Benchmark for NiAs-type MnSe (P63/mmc)

Lattice constant a
- calculated, PBE: 3.786 Å
- measured: 3.87 Å (NiAs type, powder, 4.2 K, neutron diffraction)

Lattice constant c
- calculated, PBE: 6.169 Å
- measured: 6.3 Å (NiAs type, powder, 4.2 K, neutron diffraction)